Q: What does LAK give for tetragonal AgIn₂PTe₂ (I4̄m2)?
A: The computed band gap is 0.6 eV.

Q: What does PET-MAD-S 1.6+D3(BJ) (machine-learned potential) give for a neutral arsenic vacancy defect (Vac_{As}) (site 1 of 3) in monoclinic In₃Ga₃N₂As₄ (Cm) (supercell size: 36 atoms, reference: pure elements)?
A: The formation energy is 2.3 eV.

Task: estimate the r²SCAN result for the (1 1 0) face of cubic ZrNH (F4̄3m) (5.3 Å thick layer).
Answer: electron affinity 3.3 eV

Q: What does HSE06 give for tin incorporated on the aluminum sublattice (Sn_{Al}) in monoclinic Nb₅Al (C2/m) (1 out of 4)?
A: The substitution energy is -0.1 eV.

Task: estimate the BEEF-vdW result for a neutral zirconium vacancy defect (Vac_{Zr}) in tetragonal ZrTi₄Fe₅ (P4/mmm) (40-atom host supercell).
Answer: density of states within about 0.4 eV of the Fermi level 0.534 states/eV per atom

Task: estimate the r²SCAN+SOC result for BaHg2 (Imma).
Answer: density of states within about 0.4 eV of the Fermi level 0.670 states/eV per atom

Q: What does HSE06 give for a neutral nickel vacancy defect (Vac_{Ni}) in tetragonal Zr₂Ni₂Sn (P4₂/mnm) (40-atom host supercell)?
A: The density of states within about 0.4 eV of the Fermi level is 0.402 states/eV per atom.

Task: estimate the r²SCAN+SOC result for Pb substituting for Mg in MgZr2In (P4/mmm) (1 in 8).
Answer: density of states within about 0.4 eV of the Fermi level 0.757 states/eV per atom

Q: What does LDA give for a neutral potassium vacancy defect (Vac_{K}) in tetragonal Cs₃KS₂ (P4̄m2) (24-atom host supercell)?
A: The net spin moment of the cell is 0.915 μB and the largest spin moment on one atom is 0.084 μB.

Q: What does r²SCAN give for the (1 0 0) face of tetragonal Ba₄SbTe₂Cl (I4/mmm) (6.9 Å thick layer)?
A: The surface energy is 0.3 J/m2.

Q: What does PBEsol give for the (1 1 1) face of cubic Hf₂Co₆B (Fm3̄m) (4.3 Å thick layer)?
A: The surface energy is 2.8 J/m2.

Q: What does LDA give for orthorhombic Ca₂CdAsBi (Cmc2₁) (remark: doubtful: it includes the strain energy of another functional's geometry)?
A: The formation energy is -0.9 eV/atom.